Computed values

| Compound | System | Method | Remark | Result |
|---|---|---|---|---|
| a-In–Ga–Zn–O with cation ratio In:Ga:Zn = 2:3:1 | O atom (neighbours Ga at 1.82 Å (which has 4 O), Ga at 1.86 Å (4 O), Zn at 1.91 Å (3 O); 3.62 Å from the defect) at an O vacancy (charge 0; the missing O was bonded to 2 Ga and 1 Zn; nearest metals Ga at 0.9 Å, Ga at 2.0 Å, Zn at 2.2 Å, Zn at 2.9 Å and Ga at 3.2 Å), broadening width 1 eV, energies corrected to reproduce the experimental peak in ZnO | r2SCAN with a full core hole | such values missed their lab check; a learned potential made the glass; includes a lasting rearrangement of the glass | oxygen K-edge photoabsorption onset (defined by σ reaching 0.25 Mb) 533.07 eV; intensity-weighted mean energy of the O K-edge absorption (528–548 eV) 538.71 eV; photon energy at the only peak of the oxygen K-edge X-ray absorption spectrum 535.6 eV |
| a-In–Ga–Zn–O with cation ratio In:Ga:Zn = 3:2:1 | O atom (neighbours In at 2.08 Å (which has 4 O), In at 2.10 Å (6 O), In at 2.11 Å (5 O), In at 2.23 Å (6 O); 2.82 Å from the defect) at an O vacancy (charge +2; the missing O was bonded to 4 In; nearest metals In at 2.4 Å, In at 2.6 Å, In at 2.6 Å, In at 2.7 Å and Ga at 3.8 Å), broadening width 1 eV, energies corrected to reproduce the experimental peak in ZnO | r2SCAN with half a core hole | such values missed their lab check; a learned potential made the glass | oxygen K-edge photoabsorption onset (defined by σ reaching 0.25 Mb) 531.56 eV; intensity-weighted mean energy of the O K-edge absorption (528–548 eV) 538.92 eV; energy of the 1st of 3 peaks in the oxygen K-edge X-ray absorption spectrum 534.1 eV; absorption peak position E_peak at the O K edge (peak 2 of 3) 537.1 eV; O K-edge XANES peak position (peak 3 of 3) 540.3 eV |
| amorphous InGaZnO4 (cooled at 270 K/ps) | O atom (neighbours Ga at 1.92 Å (which has 4 O), Zn at 2.16 Å (4 O), In at 2.16 Å (6 O), In at 2.23 Å (5 O); 1.53 Å from the defect) at an O vacancy (charge +2; the missing O was bonded to 1 In and 2 Ga; nearest metals Ga at 2.0 Å, In at 2.1 Å, In at 2.8 Å, Ga at 3.0 Å and Ga at 3.1 Å), 1 eV broadening, energy scale calibrated to ZnO's measured peak | r2SCAN with a full core hole | such values missed their lab check; a learned potential made the glass | oxygen K-edge photoabsorption onset (defined by σ reaching 0.25 Mb) 532.27 eV; intensity-weighted mean energy of the O K-edge absorption (528–548 eV) 538.05 eV; energy of the 1st of 2 peaks in the oxygen K-edge X-ray absorption spectrum 533.9 eV; absorption peak position E_peak at the O K edge (peak 2 of 2) 537.7 eV |
| non-crystalline Ga-Zn oxide of metal composition Ga:Zn = 5:1 | O atom (neighbours Ga at 1.81 Å (which has 4 O), Ga at 1.89 Å (5 O), Ga at 2.02 Å (5 O)), quenched, defect-free, sample ID 1, 1 eV broadening applied, energy calibrant: measured ZnO peak | r2SCAN with half a core hole | such values missed their lab check; a learned potential made the glass | oxygen K-edge photoabsorption onset (defined by σ reaching 0.25 Mb) 532.92 eV; intensity-weighted mean energy of the O K-edge absorption (528–548 eV) 539.39 eV; energy of the 1st of 3 peaks in the oxygen K-edge X-ray absorption spectrum 535.0 eV; absorption peak position E_peak at the O K edge (peak 2 of 3) 539.9 eV; O K-edge XANES peak position (peak 3 of 3) 547.0 eV |
| non-crystalline In-Zn oxide of metal composition In:Zn = 1:5 | O atom (neighbours Zn at 1.98 Å (which has 4 O), Zn at 2.00 Å (4 O), In at 2.08 Å (5 O), In at 2.29 Å (6 O)), quenched, defect-free, sample ID 5, 1 eV broadening applied, energy calibrant: measured ZnO peak | LAK with a full core hole on r2SCAN geometries | such values missed their lab check; a learned potential made the glass | oxygen K-edge photoabsorption onset (defined by σ reaching 0.25 Mb) 531.69 eV; intensity-weighted mean energy of the O K-edge absorption (528–548 eV) 538.36 eV; energy of the 1st of 2 peaks in the oxygen K-edge X-ray absorption spectrum 533.7 eV; absorption peak position E_peak at the O K edge (peak 2 of 2) 537.1 eV |
| non-crystalline In-Ga oxide of metal composition In:Ga = 1:2 | O atom (neighbours Ga at 1.76 Å (which has 4 O), Ga at 1.77 Å (4 O)), quenched, defect-free, sample ID 7, 1 eV broadening applied, energy calibrant: measured ZnO peak | LAK with a full core hole on r2SCAN geometries | such values missed their lab check; a learned potential made the glass | oxygen K-edge photoabsorption onset (defined by σ reaching 0.25 Mb) 531.72 eV; intensity-weighted mean energy of the O K-edge absorption (528–548 eV) 538.42 eV; energy of the 1st of 4 peaks in the oxygen K-edge X-ray absorption spectrum 535.4 eV; absorption peak position E_peak at the O K edge (peak 2 of 4) 539.8 eV; O K-edge XANES peak position (peak 3 of 4) 541.3 eV; position of the 4th of 4 absorption peaks at the O K edge 544.0 eV |
| amorphous Ga-Zn oxide (Ga:Zn = 2:1) | O atom (neighbours Ga at 1.87 Å (which has 4 O), Ga at 1.90 Å (4 O), Ga at 1.91 Å (4 O); 2.51 Å from the defect) at an O vacancy (charge 0; the missing O was bonded to 2 Ga and 1 Zn; nearest metals Ga at 1.6 Å, Zn at 1.8 Å, Ga at 2.3 Å, Ga at 2.5 Å and Zn at 3.4 Å), 1 eV broadening, energy scale calibrated to ZnO's measured peak | LAK with a full core hole on r2SCAN geometries | such values missed their lab check; a learned potential made the glass | oxygen K-edge photoabsorption onset (defined by σ reaching 0.25 Mb) 533.14 eV; intensity-weighted mean energy of the O K-edge absorption (528–548 eV) 538.57 eV; energy of the 1st of 2 peaks in the oxygen K-edge X-ray absorption spectrum 534.7 eV; absorption peak position E_peak at the O K edge (peak 2 of 2) 536.6 eV |
| amorphous In-Ga oxide (In:Ga = 1:5) | O atom (neighbours Ga at 1.82 Å (which has 5 O), Ga at 1.89 Å (5 O), Ga at 1.92 Å (5 O)), defect-free, quenched sample 7, 1 eV broadening, energy scale calibrated to ZnO's measured peak | r2SCAN with a full core hole | such values missed their lab check; a learned potential made the glass | oxygen K-edge photoabsorption onset (defined by σ reaching 0.25 Mb) 532.66 eV; intensity-weighted mean energy of the O K-edge absorption (528–548 eV) 539.71 eV; energy of the 1st of 3 peaks in the oxygen K-edge X-ray absorption spectrum 534.3 eV; absorption peak position E_peak at the O K edge (peak 2 of 3) 538.5 eV; O K-edge XANES peak position (peak 3 of 3) 541.7 eV |
| non-crystalline Ga-Zn oxide of metal composition Ga:Zn = 1:1 | O atom (neighbours Ga at 1.90 Å (which has 4 O), Zn at 2.01 Å (4 O), Zn at 2.07 Å (4 O), Ga at 2.11 Å (5 O)), quenched, defect-free, sample ID 2, 1 eV broadening applied, energy calibrant: measured ZnO peak | r2SCAN with half a core hole | such values missed their lab check; a learned potential made the glass | oxygen K-edge photoabsorption onset (defined by σ reaching 0.25 Mb) 532.60 eV; intensity-weighted mean energy of the O K-edge absorption (528–548 eV) 538.91 eV; energy of the 1st of 2 peaks in the oxygen K-edge X-ray absorption spectrum 534.8 eV; absorption peak position E_peak at the O K edge (peak 2 of 2) 537.6 eV |
| non-crystalline Ga-Zn oxide of metal composition Ga:Zn = 1:2 | O atom (of a hydroxyl; neighbours Zn at 1.96 Å (which has 4 O), Zn at 2.02 Å (4 O), Zn at 2.27 Å (4 O); H at 0.990 Å; 0.99 Å from the defect) at interstitial H (charge +1; as a hydroxyl; nearest metals Zn at 2.3 Å, Zn at 2.5 Å, Ga at 2.6 Å, Zn at 2.8 Å and Ga at 2.9 Å), broadening width 1 eV, energies corrected to reproduce the experimental peak in ZnO | r2SCAN with half a core hole | such values missed their lab check; a learned potential made the glass; includes a lasting rearrangement of the glass | oxygen K-edge photoabsorption onset (defined by σ reaching 0.25 Mb) 533.57 eV; intensity-weighted mean energy of the O K-edge absorption (528–548 eV) 540.18 eV; photon energy at the only peak of the oxygen K-edge X-ray absorption spectrum 540.5 eV |
| a-In–Ga–Zn–O with cation ratio In:Ga:Zn = 3:1:1 | O atom (neighbours In at 2.14 Å (which has 5 O), In at 2.32 Å (6 O), In at 2.34 Å (6 O), In at 2.41 Å (6 O)), quenched, defect-free, sample ID 6, 1 eV broadening applied, energy calibrant: measured ZnO peak | r2SCAN with a full core hole | such values missed their lab check; a learned potential made the glass | oxygen K-edge photoabsorption onset (defined by σ reaching 0.25 Mb) 530.89 eV; intensity-weighted mean energy of the O K-edge absorption (528–548 eV) 537.84 eV; energy of the 1st of 2 peaks in the oxygen K-edge X-ray absorption spectrum 533.5 eV; absorption peak position E_peak at the O K edge (peak 2 of 2) 538.6 eV |